{"formula": "Ba3Bi2O7(110)", "sg": "I4/mmm", "case": "half a layer of O termination above Ba3Bi2O3", "xc": "r2SCAN", "surface energy [J/m2]": 0.50}
{"formula": "SnRuTe(100)", "sg": "P21/c", "case": "Sn termination above Ru", "xc": "r2SCAN", "surface energy [J/m2]": 1.00}
{"formula": "CaAgSb", "sg": "P63mc", "case": "(10-10) surface, ending in half a plane of Ca over AgSb", "xc": "r2SCAN+rVV10", "surface energy [J/m2]": 1.07}
{"formula": "Pd3Te4(100)", "sg": "C2/m", "case": "Pd termination above Te", "xc": "r2SCAN", "surface energy [J/m2]": 0.28}
{"formula": "SrAuIn(101)", "sg": "Pnma", "case": "SrAu termination above Sr", "xc": "r2SCAN", "surface energy [J/m2]": 0.61}
{"formula": "α-potassium bifluoride(100)", "sg": "I4/mcm", "case": "half a layer of KH termination above F", "xc": "r2SCAN", "surface energy [J/m2]": 0.36}
{"formula": "TbZn3(101)", "sg": "Pnma", "case": "TbZn termination above Zn", "xc": "r2SCAN", "surface energy [J/m2]": 1.42}
{"formula": "VCr2Ga", "sg": "Ama2", "case": "(100) surface, ending in half a plane of Cr over VCrGa, pattern: 2 of 2 that end so", "xc": "r2SCAN", "surface energy [J/m2]": 2.01}
{"formula": "K2Te", "sg": "Fm-3m", "case": "(110) surface, ending in half a plane of K2Te over K2Te", "xc": "r2SCAN+rVV10", "surface energy [J/m2]": 0.27}
{"formula": "Cs2Ni(NO3)4", "sg": "P-1", "case": "(001) surface, ending in O over O and CsN", "xc": "r2SCAN+U", "surface energy [J/m2]": 0.12}
{"formula": "Sc2SbTe(10-10)", "sg": "P63/mmc", "case": "Te (out of Sc2Te) termination above 2 Sc (out of Sc2Te) and 2 Sb", "xc": "r2SCAN+rVV10", "surface energy [J/m2]": 0.88}
{"formula": "CaIr2O6(100)", "sg": "Pnma", "case": "2 O termination above O", "xc": "r2SCAN", "surface energy [J/m2]": 1.33}